First-principles data

Within HSE06 on r2SCAN geometries, an O atom (bonded to 3 Ga; 2.81 Å from the defect) at an O vacancy holding two H (charge 0; as two H on metals; the missing O was bonded to 3 Ga; nearest metals Ga at 1.7 Å, Ga at 2.1 Å, Ga at 2.9 Å, Ga at 3.2 Å and Ga at 3.5 Å) in amorphous Ga2O3 (remark: such values missed their lab check; a learned potential made the glass) is found to have a ¹⁷O C_Q of 6.14 MHz.

Within r2SCAN-D4//ωB97X-D3(BJ), the entrance-channel complex of the gas-phase Ta(CH3)2F3 + Al(CH3)3 → Ta(CH3)3F2 + Al(CH3)2F exchange reaction (singlet state) (remark: not checked against measurements) is found to have an enthalpy minus the summed enthalpies of the isolated reactants, all at 298 K of -51.1 kJ mol⁻¹.

an ordinary Si-N bond near the interface of Si3N4 with Si(001) (1.7 Å into the amorphous Si3N4 from interface 2, total charge 0, reaction: among the atoms of Si-N + H2, a step that breaks H-H and forms Si-H and N-H) was studied in RPBE (remark: one path at one site in one model; not checked against measurements), where its initial-state energy on the reaction path, measured from the bare neutral site and isolated H2 equals 1.17 eV and its final-state energy on the reaction path, measured from the unreacted neutral site and isolated H2 equals 2.26 eV.

Within DD-PBE0 on HSE06 geometries, titanium substituting for magnesium next to a magnesium vacancy (Ti(Mg)–V(Mg)) in cubic magnesium oxide (space group #225) (charge +1, spin 1/2, about Cs symmetry, nucleus: O with 5 Mg at 2.12 to 2.23 Å, with the most spin) (remark: HSE06, which gave the structure, may spread the hole too far) is found to have an isotropic part of the ¹⁷O hyperfine tensor of -52.9 MHz, an axial component of the ¹⁷O hyperfine tensor, (A∥ − A_iso)/2 of -124 MHz, a nuclear quadrupole coupling constant of ¹⁷O of -15.8 MHz and a Voronoi spin population of the atom of 0.847 electrons.

Randomly placed Ag atoms on Al sites in Al (space group Fm-3m) (2.9 per 100 lattice sites) was studied in DFT (PBEsol), where its DOS at E_F equals 0.41 states/(eV atom).

the reaction N2H4* + I* → NH2NH* + HI* on Mo(321) precovered with 5.4 I per nm² (A = 1.11 nm²) was studied in rev-vdW-DF2 (remark: the layer rearranges into a higher form than its reference, and a lower one may exist), where its d_TS(N-H), breaking bond equals 1.58 Å, its H-I bond length in the transition state (forming bond) equals 1.75 Å, its abs(ν_imag) at the TS, rigid slab equals 332 cm^-1, its net Bader charge of the adsorbate at the transition state equals -0.49 e and its change in forward activation energy on including zero-point energy equals -0.19 eV.

Sn on Ga's site next to interstitial F in InGaZnO4 (space group P2/m) (with its cations ordered, net spin 1 μB at charge +1 and 0 μB at charge 0) was studied in HISS (remark: one vibration describes it poorly; such barriers missed their lab check, and real ones can be far lower), where its E_b,n (classical, CC diagram, q = +1 before capture) equals 0.10 eV.

An aluminum vacancy next to an interstitial hydrogen atom (V(Al)–H(i)) in theta-alumina (charge -2, Cs symmetry, local vibrational mode: the only one, mainly a stretch of O-H) was studied in PBEsol at r2SCAN's lattice, where its harmonic vibrational frequency (100-site supercell, single k-point) equals 3570 cm^-1.

Vacancy-assisted beryllium migration in cubic intermetallic ScAl (space group #221) (on the Sc sublattice, in a pair with one Sc vacancy) was studied in DFT (r2SCAN) (remark: this method missed its lab check; the whole cell distorts, so it may depend on the cell's size; may not be converged with the cell's size; an upper bound), where its E_a for diffusion at constant c_v equals 1.48 eV.

gaseous WCl2 (name: tungsten dichloride) was studied in binary-encounter-Bethe (BEB) theory on G0W0 levels//ωB97X-D3(BJ) (remark: not checked against measurements; a ground state's spin is unsure), where its total EI cross section (70 eV) equals 12.9 Å², its total EI cross section (100 eV) equals 12.3 Å², its total EI cross section (200 eV) equals 9.42 Å², its total EI cross section (500 eV) equals 5.40 Å² and its total EI cross section (1000 eV) equals 3.24 Å².

Within PBEsol on HSE06 geometries, substitutional aluminum next to substitutional aluminum (Al(C)–Al(C)) in cubic carbon (space group #227) (charge +1, spin 1/2, about Cs symmetry, nucleus: C with 4 C at 1.53 to 1.54 Å, 2.4 Å from the atom with the most spin, mean of 2 alike) is found to have an isotropic ¹³C hyperfine coupling constant of 11.3 MHz, a dipolar part of the ¹³C hyperfine interaction, (A∥ − A_iso)/2 of 4.25 MHz and a Voronoi spin population of the atom of 0.029 electrons.

Within rev-vdW-DF2, an intralayer W interstitial in free-standing monolayer WSi2N4 (remark: the same atoms are lower as another defect; not checked against measurements) is found to have a zero-charge defect formation energy, bcc tungsten metal reservoir of 9.82 eV.

the reaction of AlH(CH3)2 with CH3CH2OH to form Al(CH3CH2O)(CH3)2 and H2 in the gas phase was studied in PW6B95-D3(BJ)//ωB97X-D3(BJ), where its ΔH_r(T = 298 K) equals -133.0 kJ mol⁻¹.

Dissolved Si in MoP (space group P-6m2) (rich limits set by the pure elements or spontaneous vacancies, ignoring other compounds) was studied in optB86b-vdW on r2SCAN geometries (remark: the same calculation in r2SCAN missed its lab check), where its Q (V_P mechanism, equilibrium, Mo-rich, from the most stable site) equals 3.69 eV and its activation energy for P-vacancy-mediated diffusion at equilibrium under P-rich conditions, referenced to the most stable site equals 5.06 eV.

A Ga atom (bonded to 5 O; 3.79 Å from the defect) at an O vacancy (charge 0; the missing O was bonded to 1 In and 2 Ga; nearest metals In at 1.5 Å, Ga at 1.9 Å, In at 3.2 Å, Ga at 3.2 Å and Ga at 3.4 Å) in amorphous In-Ga oxide (In:Ga = 2:1) was studied in HSE06 on r2SCAN geometries (remark: such values missed their lab check; a learned potential made the glass; includes a lasting rearrangement of the glass), where its NQCC C_Q for Ga-71 equals 14.7 MHz.

Within DFT (r2SCAN), zirconium on the silicon site near the interface of o-Hf0.5Zr0.5O2(100) on a-SiO2 (distance to interface 1 = 1.5 Å, in a-SiO2, O coordination number 4) (remark: one site in one model; one charge is only metastable; the same calculation in HSE06 missed its lab check) is found to have a Fermi energy, from the orthorhombic Hf0.5Zr0.5O2 VBM, at which charge states 0 and -1 are equally stable of 4.56 eV.